Simulation summary

r²SCAN on HSE06 geometries predicts that the point defect Ti_Hf in o-hafnia (Pca2_1, #29) (charge -1, spin 1/2, about C1 symmetry, nucleus: O with 1 Ti at 2.12 Å and 3 Hf at 2.12 to 2.22 Å, 2.12 Å from the atom with the most spin) (remark: the electron may be partly the host's own) has a nuclear quadrupole coupling constant of ¹⁷O of -1.26 MHz and a local spin population from Voronoi analysis of 0.011 electrons. r²SCAN+rVV10 with HSE06 band edges gives the point defect Li_Ge in cristobalite-like germanium diselenide (I-42d, #122) (in the growth that favours it most, with chemical potentials relative to the elements of -2.22 eV for Li and -0.9 eV for Ge) (remark: not checked against measurements) a defect formation energy at the valence band maximum (q = +3) of 0.92 eV, a defect formation energy at the valence band maximum (q = +2) of 1.15 eV, a defect formation energy at the valence band maximum (q = +1) of 1.42 eV, a defect formation energy at the valence band maximum (q = 0) of 2.03 eV, a defect formation energy at the valence band maximum (q = -1) of 2.82 eV and a defect formation energy at the valence band maximum (q = -2) of 4.62 eV.